{"formula": "monoclinic CuInSeS", "sg": "No. 9", "case": "P1 configuration, 67% heteroatomic pairs", "xc": "PET-OMat-S (machine-learned potential)", "E − E(Cc ordering) [meV per atom]": -0.012}